DFT results

Q: What does r2SCAN give for Ti3Re2Ni in P4/mmm?
A: The net magnetic moment is 0.0 μB per atom.

Q: What does r2SCAN+rVV10 give for monoclinic Ag2CdS2Se2Sn in C2?
A: The net magnetic moment is 0.0 μB per atom.

Task: estimate the r2SCAN result for Sr3Al2O6 in R-3m.
Answer: net magnetic moment 0.0 μB per atom

Task: estimate the r2SCAN result for monoclinic Fe7Hf2 in C2/m.
Answer: net magnetic moment 1.7 μB per atom

Q: What does r2SCAN+rVV10 give for monoclinic Ag3F7Mn in Cm?
A: The net magnetic moment is 0.0 μB per atom.

Task: estimate the HSE06 result for orthorhombic MgO8V4 in Imm2.
Answer: net magnetic moment 0.0 μB per atom

Task: estimate the r2SCAN0 result for Ca24CuMg7O32 in Fmmm (remark: the magnetic order is undecided).
Answer: net magnetic moment 0.0 μB per atom

Task: estimate the r2SCAN result for rhombohedral IrS32Ti15 in R3m.
Answer: net magnetic moment 0.0 μB per atom